Formula & Symmetry & System & Theory & Remark & Result \\
\hline
Y$_2$AsSb & R$\bar{3}$m, no. 166 & hafnium substitutional on yttrium, 1 of 14 replaced & optPBE-vdW & - & density of electronic states g(E) within roughly 0.4 eV on either side of the Fermi level 0.182 states/eV per atom \\
ScIrSn & P4/nmm, no. 129 & - & rVV10 & - & density of electronic states g(E) within roughly 0.4 eV on either side of the Fermi level 0.401 states/eV per atom \\
TiIrCoAl & F-43m & Cu substituting for Ir, 1 in 8 & r²SCAN & - & density of electronic states g(E) within roughly 0.4 eV on either side of the Fermi level 0.352 states/eV per atom; net spin magnetisation per cell 9.978 μ_B; maximum spin magnetic moment on a single atom 1.400 μ_B \\
LaAgZn$_2$ & Fm$\bar{3}$m, no. 225 & aluminum substitutional on zinc, 1 of 16 replaced & r²SCAN & - & density of electronic states g(E) within roughly 0.4 eV on either side of the Fermi level 0.428 states/eV per atom \\
Y$_3$Ta$_6$ON$_{11}$ & Amm2, no. 38 & closely spaced impurity pair & r2SCAN+rVV10+SOC & - & density of electronic states g(E) within roughly 0.4 eV on either side of the Fermi level 0.180 states/eV per atom \\
Fe$_5$Co$_6$Ga & Immm, no. 71 & neutral iron vacancy (site 1 of 3), periodic cell with 24 atoms & r²SCAN & - & density of electronic states g(E) within roughly 0.4 eV on either side of the Fermi level 0.509 states/eV per atom; spin polarisation of the electronic states near the Fermi level -39.22 %; net spin magnetisation per cell 44.46 μ_B; maximum spin magnetic moment on a single atom 3.002 μ_B \\
TaNb$_2$W$_4$Mo & Pmmm, no. 47 & vanadium substitutional on niobium, 1 of 8 replaced & r²SCAN & - & density of electronic states g(E) within roughly 0.4 eV on either side of the Fermi level 0.526 states/eV per atom \\
Sc$_2$Ir & Fd$\bar{3}$m, no. 227 & - & TM & - & density of electronic states g(E) within roughly 0.4 eV on either side of the Fermi level 0.803 states/eV per atom \\
Hf$_4$Se$_7$Te & P3m1, no. 156 & chlorine substitutional on selenium (site 2 of 7), 4.76% Cl-doped & r2SCAN+D3(BJ) & - & density of electronic states g(E) within roughly 0.4 eV on either side of the Fermi level 0.216 states/eV per atom \\
SrMg$_6$Au$_4$ & P$\bar{6}$m2, no. 187 & neutral gold vacancy (9-fold site), periodic cell with 33 atoms & GGA-PBEsol & - & density of electronic states g(E) within roughly 0.4 eV on either side of the Fermi level 0.432 states/eV per atom \\
VMnFeCo & F-43m & - & r²SCAN & doubtful & density of electronic states g(E) within roughly 0.4 eV on either side of the Fermi level 0.359 states/eV per atom; spin polarisation of the electronic states near the Fermi level 42.92 %; maximum spin magnetic moment on a single atom 3.138 μ_B \\
NbMoAl$_6$ & C2/m, no. 12 & - & r²SCAN & - & density of electronic states g(E) within roughly 0.4 eV on either side of the Fermi level 0.225 states/eV per atom; spin polarisation of the electronic states near the Fermi level 16.79 %; maximum spin magnetic moment on a single atom 0.529 μ_B \\
Hf$_2$Ta$_3$Nb$_2$C$_7$ & R$\bar{3}$m, no. 166 & silicon substitutional on carbon (next to 3 Nb and 3 Ta), 14.3% Si-doped & r²SCAN & - & density of electronic states g(E) within roughly 0.4 eV on either side of the Fermi level 0.397 states/eV per atom \\
Zr$_4$FeNi & I422, no. 97 & copper substitutional on nickel, 1 of 4 replaced & GGA-PBEsol & - & density of electronic states g(E) within roughly 0.4 eV on either side of the Fermi level 1.236 states/eV per atom \\
Sc$_4$RuCu$_2$Ga & R$\bar{3}$m, no. 166 & silicon substitutional on gallium, 1 of 4 replaced & r2SCAN+SOC & - & density of electronic states g(E) within roughly 0.4 eV on either side of the Fermi level 0.563 states/eV per atom \\
Sn$_5$SiGe$_6$ & P1, no. 1 & - & WC & - & density of electronic states g(E) within roughly 0.4 eV on either side of the Fermi level 0.100 states/eV per atom \\
Y2Pt4NiGa3 & C222 & Al substituting for Pt (site 2 of 3), 1 in 12 & r2SCAN+SOC & - & density of electronic states g(E) within roughly 0.4 eV on either side of the Fermi level 0.543 states/eV per atom \\
Ir2AuZn3 & P4/mmm & Al substituting for Zn (next to 4 Au, 4 Ir and 6 Zn), 1 in 12 & GGA-PBEsol & doubtful & density of electronic states g(E) within roughly 0.4 eV on either side of the Fermi level 0.290 states/eV per atom \\
PtSeTe & C2/m, no. 12 & - & rev-vdW-DF2 & - & density of electronic states g(E) within roughly 0.4 eV on either side of the Fermi level 0.367 states/eV per atom \\
Y$_2$RuFeSi$_2$ & P$\bar{4}$m2, no. 115 & lead substitutional on silicon, 1 of 8 replaced & LDA & - & density of electronic states g(E) within roughly 0.4 eV on either side of the Fermi level 0.810 states/eV per atom \\
Ir$_7$Cu & Fm$\bar{3}$m, no. 225 & neutral iridium antisite on the copper site, periodic cell with 32 atoms & HSE & - & density of electronic states g(E) within roughly 0.4 eV on either side of the Fermi level 0.660 states/eV per atom \\
Fe$_4$RhPt & P2/m, no. 10 & - & mBEEF & - & density of electronic states g(E) within roughly 0.4 eV on either side of the Fermi level 0.683 states/eV per atom; spin polarisation of the electronic states near the Fermi level -62.50 %; maximum spin magnetic moment on a single atom 3.037 μ_B \\
NbAu$_2$ & P6/mmm, no. 191 & titanium substitutional on niobium, 1 of 9 replaced & GGA-PBEsol & - & density of electronic states g(E) within roughly 0.4 eV on either side of the Fermi level 0.353 states/eV per atom \\
Cu3Au-type Pt$_3$In & - & silver substitutional on platinum, 1 of 24 replaced & r2SCAN+SOC & - & density of electronic states g(E) within roughly 0.4 eV on either side of the Fermi level 0.626 states/eV per atom \\
Sc$_4$Au$_2$CuGa & R$\bar{3}$m, no. 166 & tin substitutional on gallium, 1 of 4 replaced & TM & - & density of electronic states g(E) within roughly 0.4 eV on either side of the Fermi level 0.797 states/eV per atom \\
Hf$_2$Ta$_3$Nb$_3$C$_8$ & C2/m, no. 12 & manganese substitutional on hafnium, 1 of 4 replaced & r²SCAN & - & density of electronic states g(E) within roughly 0.4 eV on either side of the Fermi level 0.350 states/eV per atom; spin polarisation of the electronic states near the Fermi level 14.37 %; net spin magnetisation per cell 3.727 μ_B; maximum spin magnetic moment on a single atom 3.539 μ_B \\
BaIr$_2$O$_6$ & P$\bar{3}$1m, no. 162 & neutral oxygen interstitial, periodic cell with 27 atoms & HSE & - & density of electronic states g(E) within roughly 0.4 eV on either side of the Fermi level 0.241 states/eV per atom \\
LaScCu4 & P6/mmm & - & r²SCAN & - & density of electronic states g(E) within roughly 0.4 eV on either side of the Fermi level 0.659 states/eV per atom \\
Mg7Au & Fm-3m & Mn substituting for Mg (next to 12 Mg), 1 in 56 & LDA & doubtful & density of electronic states g(E) within roughly 0.4 eV on either side of the Fermi level 0.492 states/eV per atom; net spin magnetisation per cell 1.854 μ_B \\
ScCoAl$_5$ & P4/mmm, no. 123 & neutral aluminum vacancy (12-fold site), periodic cell with 28 atoms & HSE & - & density of electronic states g(E) within roughly 0.4 eV on either side of the Fermi level 0.293 states/eV per atom \\
CaAuIn & Pnma, no. 62 & - & mBEEF & - & density of electronic states g(E) within roughly 0.4 eV on either side of the Fermi level 0.422 states/eV per atom \\
LaRuIn5 & P4/mmm & neutral La vacancy, 28-atom cell & HISS & - & density of electronic states g(E) within roughly 0.4 eV on either side of the Fermi level 0.413 states/eV per atom \\